According to DFT-PBE, YLuO3 (P3m1) (+3% biaxial strain in the (0001) plane) has a lowest optical phonon at the zone centre (negative if imaginary) of 113.9 cm⁻¹, a mean electronic relative permittivity of 4.505, a long-wavelength refractive index (mean over directions) of 2.122 and a birefringence (extraordinary less ordinary index) of -0.014.